Simulation summary

Crystal	System	Method	Remark	Hf 4f7/2 initial-state shift vs. the substrate line [eV]
hydroxylated monoclinic HfO2(-111), with 2.3 terminal OH and 2.3 bridging OH per nm²	surface Hf atom (bonded to 6 O; 2.1 Å below the adsorbate-free surface's top heavy atom) beside reacted Ta(NtBu)(NEt2)3 (turned into C16H40N4Ta (with H from the slab, on O)), coverage 0.57 per nm²	r2SCAN ΔSCF on r2SCAN+rVV10 geometries	its lab check passed, but had no case like this; other products may be lower; less sure for a transition metal in a compound	0.15